## Ru2AgCu3 [Amm2]
r2SCAN+SOC results
average volume per atom: 13.4 Å³/atom